We ran RPBE//r2SCAN+rVV10 on the reaction HfCp(NMe2)3 → Hf(C5H5)(NMe2)2* + NMe2* (HfCp(NMe2)3 = (cyclopentadienyl)tris(dimethylamido)hafnium) on Ru(0001), with a quarter layer of O in hcp hollows (2×2) (1.01 nm² cell) (remark: r2SCAN+rVV10 missed its lab check on barriers; crowded by its periodic images; the adsorbed molecule has a nearly broken bond) and found that its activation barrier (from the adsorbed state) is 0.46 eV. When the reaction [C6H5N]H* + Ru(EtCp)2 → [C6H5N]Ru(EtCp)* + EtCpH (Ru(EtCp)2 = bis(ethylcyclopentadienyl)ruthenium) at a full inhibitor layer of aniline (bound by aniline → C6H6N* + H*; 1.7 per nm²) on bare a-HfO2 (1.19 nm² supercell) is calculated with r2SCAN+rVV10 (remark: not checked against measurements; crowded by its periodic images; one patch of a glass that a learned potential made), the activation barrier (from the adsorbed state) is 3.36 eV. When the reaction Mo(PhEt)(PhEt·H)* + H2 → MoH(PhEt)(PhEt·H)* + H* (with that H on an atom that held the fragment) on methylated amorphous SiO2 (a model of SiOCH), with 2.8 Si-CH3 and 1.4 OH per nm², carrying the product of O-H* + Mo(PhEt)2 → O-Mo(PhEt)(PhEt·H)* (1.45 nm² cell) is calculated with HSE06-D3(BJ)//r2SCAN+rVV10 (remark: not checked against measurements; a lower path may exist; one patch of a glass that a learned potential made; the precursor's own reaction is doubtful; the slab may have a lower form), the activation barrier (from the adsorbed state) is 1.12 eV and the transition-state energy (relative to the separated reactants) is 1.03 eV. When the reaction [C4H9S]* + Ru(EtCp)2 → EtCp* + [C4H9S]Ru(EtCp) (Ru(EtCp)2 = bis(ethylcyclopentadienyl)ruthenium) at a full inhibitor layer of butanethiol (bound by BuSH + OH* → C4H9S* + H2O; 5.8 per nm²) on hexagonal La2O3(0001) surface with a hydroxyl density of 10.0 OH/nm² (1.20 nm² supercell) is calculated with rev-vdW-DF2//r2SCAN+rVV10 (remark: not checked against measurements; crowded by its periodic images; from a constrained structure, not a true saddle; the slab has a lower form; the surface has many forms, and lower ones may exist), the activation barrier (from the adsorbed state) is 10.88 eV. When the reaction Si-H* + MoOCl4 → Si-Cl* + MoHOCl3 on (2×1)-reconstructed Si(100) with each dimer capped by one NH2 and one H (NH2 groups all on the same side of the row) (1.18 nm² supercell) is calculated with rev-vdW-DF2//r2SCAN+rVV10 (remark: r2SCAN+rVV10 missed its lab check on barriers; an electron probably moves on adsorption), the activation barrier (from the adsorbed state) is 0.85 eV. When the reaction Mo(C6H6)2 → Mo(C6H6)* + C6H6 on TiN(111) surface with a full O monolayer at bulk-continuation N sites, one in three O present as O-H (0.93 nm² supercell) is calculated with optB88-vdW//r2SCAN+rVV10 (remark: r2SCAN+rVV10 missed its lab check on barriers; a lower path may exist; a structure isn't fully relaxed), the activation barrier (from the adsorbed state) is 1.67 eV and the transition-state energy (relative to the separated reactants) is 0.56 eV. When the reaction Ru(C5H5)* + H2 → RuH(C5H5)* + H* (with that H on an atom that held the fragment) on β-Si3N4(0001) with 6.0 OH and 6.0 NH per nm², carrying the product of O-H* + RuCp2 → O-Ru(C5H5)* + CpH (1.50 nm² supercell) is calculated with HSE06-D3(BJ)//r2SCAN+rVV10 (remark: not checked against measurements; a higher saddle may lie on the way; an unconfirmed saddle; the slab has a lower form), the activation barrier (from the adsorbed state) is 1.03 eV and the transition-state energy (relative to the separated reactants) is 0.39 eV. We ran r2SCAN+rVV10 on the reaction Ru(C5H5)* + H2 → RuH* + CpH on amorphous Al2O3 with 7.2 OH per nm², carrying the product of O-H* + RuCp2 → O-Ru(C5H5)* + CpH (1.11 nm² cell) (remark: not checked against measurements; a bond of the adsorbed molecule is much longer than in the gas; a lower path may exist; one patch of a glass that a learned potential made; the slab has a lower form) and found that its activation barrier (from the adsorbed state) is 1.31 eV. When the reaction Ru(PhEt)(Et-chd) → Ru(Et-chd)* + PhEt* (Ru(PhEt)(Et-chd) = (1-ethyl-1,4-cyclohexadiene)(ethylbenzene)ruthenium) on clean Cu(111) (1.48 nm² supercell) is calculated with RPBE//r2SCAN+rVV10 (remark: r2SCAN+rVV10 missed its lab check on barriers; the saddle may be that of another motion), the activation barrier (from the adsorbed state) is 1.30 eV and the transition-state energy (relative to the separated reactants) is 1.98 eV. When the reaction MoO2Cl2 → MoO2Cl2* (between the inhibitors) at a full inhibitor layer of butanethiol (bound by BuSH → C4H9S* + ½ H2; 5.9 per nm²), less one molecule per cell, on bare Mo(110) (1.54 nm² cell) is calculated with rev-vdW-DF2//r2SCAN+rVV10 (remark: not checked against measurements; the adsorbed precursor is ionized, so this holds only at about one per cell; the top may be a constrained point on the way into the layer), the activation barrier (from the adsorbed state) is 0.32 eV. We ran optB88-vdW//r2SCAN+rVV10 on the reaction [C6H5N]H* + Mo(NMe2)4 → [C6H5N]Mo(NMe2)3* + HNMe2 (Mo(NMe2)4 = tetrakis(dimethylamido)molybdenum) at a full inhibitor layer of aniline (bound by aniline → C6H6N* + ½ H2; 2.7 per nm²), less one molecule per cell, on clean W(110) (1.48 nm² supercell) (remark: not checked against measurements; its electronic state is in doubt) and found that its activation barrier (from the adsorbed state) is 1.08 eV. We ran r2SCAN+rVV10 on the reaction C6H11O* + H* → C6H12O at a full inhibitor layer of 3-hexyne (bound by hexyne + H* → C6H11*; 2.7 per nm²) on amorphous WO3 surface bearing 4.1 OH groups per square nanometer, a model of the native oxide on W metal (1.46 nm² supercell) (remark: this method missed its lab check on layers' densities and losses; one patch of a glass that a learned potential made) and found that its activation barrier is 1.87 eV, its reaction energy (to the adsorbed products) is 0.57 eV, its reaction energy (to the separated products) is 2.13 eV and its desorption energy of the gaseous product is 1.55 eV. We ran r2SCAN+rVV10 on the reaction C5H7O2* + H2O → Hacac + OH* at a full inhibitor layer of acetylacetone (enol) (bound by Hacac + OH* → C5H7O2* + H2O; 2.5 per nm²) on disordered RuO2 layer on Ru(0001), with 3.8 OH per nm² (a model of ruthenium's native oxide) (1.57 nm² supercell) (remark: this method missed its lab check on layers' densities and losses; a higher saddle may lie on the way; an unconfirmed saddle; one patch of a glass that a learned potential made; the saddle covers only an earlier part of the step) and found that its activation barrier (from the adsorbed state) is 1.04 eV and its transition-state energy (relative to the separated reactants) is -0.21 eV.